| Compound | Space group | Case | Method | Remark | Ballistic conductance ratio G/G$_{clean}$ (same crystallographic direction) |
|---|---|---|---|---|---|
| CuAl$_{2}$ | #140 | free-standing (101) nanofilm (thickness 1.12 nm), atomic layers: 18, termination: Al on Cu (both surfaces), as-cut outer layer spacing: 0.34 Å, adsorbate: O (ordered, top surface), coverage: 4.3 atoms/nm², temperature: 300 K, current direction: [1$\bar{1}$$\bar{1}$] | r2SCAN | not checked against measurements; for the clean film: partly reconstructed from the ideal cut | 0.854 |
| NbP | #109 | free-standing (112) nanofilm (thickness 0.66 nm), thickness: 6 atomic layers, non-equivalent faces, top termination: Nb, top-side adsorbate: H (ordered, 3.4 atoms/nm²), T = 300 K, J ∥ [11$\bar{1}$] | PBEsol on rescaled r2SCAN geometries | not checked against measurements; for the clean film: functionals differ widely on its moments | 0.605 |
| NbAs | #109 | free-standing (100) nanofilm (thickness 0.69 nm), slab of 4 atomic layers, ordered Cl adlayer (2.4 atoms/nm²) on the top surface, 300 K, transport along [010] | PBEsol on rescaled r2SCAN geometries | not checked against measurements; a slightly lower magnetic state may exist; for the clean film: a slightly lower magnetic state may exist | 0.682 |
| TaP | #109 | free-standing (001) nanofilm (thickness 0.57 nm), non-symmetric slab, 4 layers of atoms, tantalum-terminated upper face decorated with ordered fluorine adatoms (9 nm⁻²), at 300 K, current parallel to the less resistive <100> axis in the film plane | r2SCAN | not checked against measurements; for the clean film: magnetic here, unlike the bulk, perhaps spuriously; for the clean film: functionals differ widely on its moments | 2.15 |